Ti2MoC2N [P-3m1, #164] was studied in r²SCAN, where its shear modulus μ equals 204 GPa and its elastic modulus equals 499 GPa. Cs2TeSe2 [Cmc21, #36] was studied in r2SCAN+rVV10, where its shear modulus μ equals 10 GPa and its elastic modulus equals 24 GPa. TaNi2B2 [I4/mmm, #139] was studied in r²SCAN, where its shear modulus μ equals 185 GPa and its elastic modulus equals 459 GPa. Within r²SCAN, BP4O7N3 [Cc, #9] is found to have a shear modulus μ of 61 GPa and an elastic modulus of 136 GPa.